First-principles data

- YTlGeI6 in P312: GGA-PBEsol cell volume per atom 41.3 Å^3/atom